Within r²SCAN, Sc$_{4}$Cu$_{3}$Ga$_{16}$ (space group P4/mmm) is found to have a L* value of 85, an a* coordinate in CIELAB color space of -1, a CIELAB b* (+ yellow, − blue) of 0.00 and a CIELAB chroma of 1.

Within r²SCAN, Ba$_{2}$Pd$_{4}$In$_{3}$Ga (space group P$\bar{4}$m2) is found to have a L* value of 85, an a* coordinate in CIELAB color space of -5, a CIELAB b* (+ yellow, − blue) of 20 and a CIELAB chroma of 20.